Calculations on the aqueous species Ca(C$_4$H$_5$O$_6$)(H$_2$O)$_7$⁺ (square antiprismatic, singlet, ligand bound by 1 carboxyl O, protonated at alcohol O ×2 and carboxyl O; ligand, in any protonation state: L-tartrate) with ωB97M-V/SMD//B3LYP-D4 with no outer waters yield a Ca-O(carboxyl) bond order (Wiberg) of 0.07, a smallest Ca–O(water) Wiberg bond index (WBI) of 0.05 and a largest Ca–water Wiberg bond order of 0.06.